DFT results

| Compound | Symmetry | System | Theory | Remark | Result |
|---|---|---|---|---|---|
| intermediate structure of parallel bilayer WS$_{2}$ halfway between the AbA BcB and AbA CaC configurations | - | stacking read from the bottom up, capitals denote anions, electrostatically doped in a symmetric double-gate geometry, carrier temperature 300 K, ions clamped | LDA | not checked against measurements | electronic free energy relative to AbA BcB stacking at an electron density of 3×10¹³ cm⁻² 17.44 meV per unit cell |
| Si(111) with a full monolayer of H, one bound to each top Si atom | - | O atom (bonded to Ru, and to Si of the surface; one of 2 alike) of intact adsorbed RuO4, surface concentration Γ = 0.87 nm⁻² | HSE06 ΔSCF on r2SCAN+rVV10 geometries | its lab check passed, but had no case like this; at best metastable, as a reacted form is lower; a bond of the surface opens; less sure, as electrons probably drifted into a level that the hole pulls down | O 1s core-electron binding energy (CEBE) from the adsorbate-free substrate's vacuum level on a scale anchored to one measured line 535.71 eV |
| bare GaN(10-10) | - | Cl atom (in Cl3Hf; bonded to Hf, and to Ga of the surface; one of 2 alike) of the adsorbed product of the step HfCl4 → HfCl3* + Cl*, coverage 1.01 per nm² | r2SCAN+rVV10 | the product may have lower forms | bond length d(Cl-Hf) 2.53 angstrom; Cl–Ga(surf) bond length 2.41 angstrom; perpendicular height above the outermost heavy atom of the adsorbate-free substrate 2.1 angstrom |
| a-In–Ga–Zn–O with cation ratio In:Ga:Zn = 1:1:2 | - | Ga atom (neighbours O at 1.80, 1.82 and 1.86 Å; H at 1.68 Å; nearest metal Zn at 2.88 Å; 1.68 Å from the defect) at an O vacancy holding one H (charge +1; as H on metal; the missing O was bonded to 1 In, 1 Ga and 2 Zn; nearest metals Zn at 1.9 Å, Ga at 1.9 Å, In at 2.2 Å, Zn at 2.4 Å and In at 3.4 Å) | HSE06 on r2SCAN geometries | such values missed their lab check; a learned potential made the glass; the sign means little, as η is near 1 | ⁷¹Ga quadrupole coupling constant (C_Q) 17.2 MHz; quadrupolar asymmetry parameter η$_{Q}$ 0.91 |
| ferroelectric orthorhombic zirconium oxide | - | Y$_{\mathrm{Zr}}$ | DD-RSH-CAM | this method missed its lab check | (+/−) defect level above the top of the valence band 1.53 eV; (+/−) defect level below the bottom of the conduction band 4.93 eV |
| reactant complex (RC) for the abstraction WOF$_{4}$(g) + CH$_{3}$(g) → WOF$_{3}$(g) + CH$_{3}$F(g) | - | spin multiplicity 2 | PBE0-D3(BJ)//ωB97X-D3(BJ) | not checked against measurements; strong spin-orbit coupling is left out | ΔH(298 K) relative to separated reactants -26.0 kJ mol⁻¹ |
| a-SiO$_{2}$ slab with 4.1 surface OH per nm² | - | bis(ethylcyclopentadienyl)ruthenium adsorbed on a full inhibitor layer of methanesulfonic acid (bound by MeSO3H + OH* → CH3SO3* + H2O; 3.4 per nm²), less one molecule per cell,, A = 1.45 nm², P = 10 Pa | transition-state theory on HSE06-D3(BJ)//r2SCAN+rVV10 | not checked against measurements; one patch of a glass that a learned potential made; the slab has a lower form; with estimated vibrations | base-10 logarithm of the equilibrium fractional coverage of the intact adsorbate at 250 °C, without reactions -6.0 |
| step with initial state cyclo[C(C)CCHCHCH]* and final state CCHCHCHCC* on Ir (211) | - | - | r2SCAN+rVV10//rev-vdW-DF2 | not checked against measurements | reaction energy relative to isolated adsorbed species, without coadsorbate interactions 0.06 eV |
| the reaction 3/2 Ru(s) + O3(g) → 3/2 RuO2(s) | - | - | r2SCAN+rVV10//rev-vdW-DF2 | not checked against measurements | reaction energy (electronic) -7.40 eV; Gibbs free energy of reaction at 200 °C and 1 bar partial pressure of each gas -6.32 eV; Gibbs free energy of reaction at 300 °C and 1 bar partial pressure of each gas -6.11 eV; Gibbs free energy of reaction at 400 °C and 1 bar partial pressure of each gas -5.90 eV |
| indium-doped AlN, hexagonal BN-like polymorph with planarity enforced, 8.33% cation-site doping | - | in-plane lattice fixed to that of wurtzite (0001) at -1% biaxial strain, one Al$_{44}$In$_{4}$N$_{48}$ special quasirandom structure | r2SCAN+rVV10 | - | average Bader charge of Al 2.52 e; average Bader charge of In 1.64 e; average Bader charge of N -2.45 e |
| orthorhombic nickel monosilicide | Pnma | freestanding NW (wire axis ∥ [100], D = 0.42 nm), modeled as a periodic Ni$_{3}$Si$_{3}$ cell of 6 atoms | PBEsol on rescaled r2SCAN geometries | not checked against measurements; partly reconstructed from the ideal cut | energy ΔE above the bulk crystalline phase (T = 0 K) 1.634 eV per atom; energy relative to bulk, normalised to the nominal surface area (T = 0 K) 2.33 J m⁻² |
| formation of [Fe(C$_{2}$H$_{7}$NO)(H$_{2}$O)$_{4}$]²⁺ from [Fe(H$_{2}$O)$_{6}$]²⁺ and C$_{2}$H$_{7}$NO with release of 2 H$_{2}$O in aqueous solution | - | ligand, in any protonation state: ethanolamine | ωB97M-V/C-PCM//B3LYP-D4 with no outer waters | the same calculation in ωB97M-V/SMD missed its lab check | log10 K$_{assoc}$ at T = 25 °C 6.9 |
| Σ49 (9-14)[11-2] symmetric tilt grain boundary in fcc Rh | - | - | r2SCAN | this method missed its lab check | GB energy 1.634 J m⁻²; grain-boundary free volume per unit area 0.36 angstrom |
| the reaction CH2CH* → CH2C* + H* on Ru(10-11) | - | - | r2SCAN+rVV10//rev-vdW-DF2 | not checked against measurements | reaction energy relative to isolated adsorbed species, without coadsorbate interactions -0.71 eV |
| a-In–Ga–Zn–O with cation ratio In:Ga:Zn = 4:1:1 | - | O atom (bonded to 3 In at 2.06 to 2.09 Å), pristine structure from quench run 3 | r2SCAN | such values missed their lab check; a learned potential made the glass | ¹⁷O quadrupolar coupling constant C_Q 5.12 MHz; quadrupolar asymmetry parameter η$_{Q}$ 0.61 |
| perovskite-phase SrTiO$_{3}$ with La occupying 1 of the Sr sites and Al occupying 1 of the Ti sites in 4 formula units | - | lowest arrangement found, (111) film at +2% biaxial strain, space group P1, pseudocubic axes a ≤ b ≤ c, single domain at 0 K and fixed strain | LDA | the same calculation in r2SCAN+rVV10 missed its lab check; functionals disagree on how polar it is; for one orientation of the dopants; the cell is polar, so this may be a frozen ferroelectric's response; omits the quantum motion that keeps real SrTiO3 non-polar | out-of-plane dielectric constant between fields of ±1 MV/cm 111; electric-field-induced polarisation at 1 MV/cm along the stiffer of the two film-normal directions 7.87 μC/cm2; stored energy density U (E = 1 MV/cm, out of plane, stiffer polarity) 3.62 J/cm³ |
| bare Cu(111) vs. methylated amorphous SiO$_{2}$ standing in for SiOCH, σ(Si-CH$_{3}$) = 2.8 nm⁻², σ(OH) = 1.4 nm⁻² | - | initial uptake of bis(cyclopentadienyl)ruthenium after the inhibitor aniline (100 Pa; a full layer wherever it stays), precursor partial pressure 10 Pa | transition-state theory on rev-vdW-DF2//r2SCAN+rVV10 (no better than guessing on published processes) | this method missed its lab check on sticking probabilities; first steps on ideal surfaces, not a film's selectivity; one patch of a glass that a learned potential made; the slab may have a lower form; this approach missed its lab check on selectivity; uptake on Cu(111) is rough; uptake on SiOCH is rough | log10 of the uptake selectivity for Cu(111) over SiOCH (ratio of rates) at 150 °C 14.1; log10 of the uptake selectivity for Cu(111) over SiOCH (ratio of rates) at 250 °C 10.6; log10 of the uptake selectivity for Cu(111) over SiOCH (ratio of rates) at 350 °C 8.5 |
| bond scission in CH$_{2}$NH$_{2}$* yielding CHNH$_{2}$* + H* on Si-terminated TiSi(210) (axes chosen so that b < c < a) | - | - | harmonic transition-state theory on rev-vdW-DF2 | this method missed its lab check on barriers | 200 °C forward rate constant, log10(k/s⁻¹) 6.2; 300 °C forward rate constant, log10(k/s⁻¹) 7.5; 400 °C forward rate constant, log10(k/s⁻¹) 8.3; lg(k$_{rev}$/s⁻¹) at 300 °C, site-normalised, unit coverages 5.1 |
| the gas-phase dissociation ZnMe(CH2tBu)⁺ → ZnMe + CH2tBu⁺ (rearranged) | - | - | ωB97M-V//ωB97X-D3(BJ) | not checked against measurements | dissociation energy at 0 K 1.09 eV |
| clean Cu(111) | - | C atom (bonded to 3 H and Al; one of 2 alike) of intact adsorbed AlHMe2, surface concentration Γ = 1.14 nm⁻² | PBEsol ΔSCF on r2SCAN+rVV10 geometries | its lab check passed, but had no case like this | C 1s XPS peak position on a Fermi-referenced binding-energy scale calibrated with one measured line 282.93 eV |
| orthorhombic Pt$_{3}$Ge$_{2}$ | Cmcm | r²SCAN meta-GGA geometry, axes labelled b, c, a from longest to shortest | PBEsol | - | product of bulk resistivity and electron mean free path for current along a, with constant mean free path 9.08 ×10⁻¹⁶ Ω m²; b-axis ρ₀λ figure of merit in the constant-mean-free-path approximation 17.1 ×10⁻¹⁶ Ω m²; product of bulk resistivity and electron mean free path for current along c, with constant mean free path 16.5 ×10⁻¹⁶ Ω m²; ρ$_{0λ}$ from the directionally averaged conductivity in the constant-mean-free-path approximation 13.1 ×10⁻¹⁶ Ω m² |
| an isolated pair of neutral Ca and La atoms | - | lowest electronic state found, the interaction energy over the bare nuclei's repulsion | scalar-relativistic r2SCAN | not checked against measurements | screening function φ(0.6 Å) 0.0380; screening function φ(0.7 Å) 0.0263; screening function φ(0.8 Å) 0.0192; screening function φ(0.9 Å) 0.0144 |
| gaseous tris(ethylcyclopentadienyl)yttrium (Y(EtCp)3) | - | C atom (bonded to H, 2 C and Y; C-C 1.41 Å, C-Y 2.73 Å; one of 6 alike), gas phase, single molecule | PBEsol ΔSCF on r2SCAN+rVV10 geometries | its lab check passed, but lacked some of these elements | C 1s ionization potential (IP, relative to vacuum, aligned to one experimental line) 289.35 eV; shift in C 1s core ionisation energy relative to carbon attached to 4 H in CH$_{4}$ gas -1.49 eV |
| HfO$_{2}$ in non-crystalline form | - | reaction Hf-O + HF → Hf-F + H-O of one molecule with one Hf-O bond, attack on Hf bonded to 5 O, cleaving one typical 2.01 Å bond to O that links 3 Hf, at 104° and 137° to that bond | PBE0-D3(BJ) on r2SCAN+rVV10 geometries | a learned potential made the glass | computed E$_{LUMO}$ − E$_{HOMO}$ at Γ for the starting cell without the molecule 6.44 eV |